crystal & symmetry & case & functional & result \\
\hline
Mn$_{6}$SiB$_{2}$ (111) surface & Immm & - & DFT (r2SCAN) & vacuum work function 4.54 eV \\
rubidium actinium sulfide RbAcS$_{2}$ & R$\bar{3}$m & - & r2SCAN+rVV10, without spin-orbit coupling, over all directions & electron effective mass 0.59 m0 \\
manganese aluminum germanide MnAl$_{2}$Ge & P4/nmm & (112) slab & DFT (r2SCAN) & vacuum work function 4.23 eV \\
K-Pt-Ga compound KPtGa$_{6}$ & P4/mmm & - & r2SCAN+rVV10 & crystal density 6.96 g/cm³; decomposition energy (negative if stable) 10 meV/atom; cohesive energy E$_{c}$ 3.51 eV atom⁻¹; DOS at E$_{F}$ 0.27 per eV per atom \\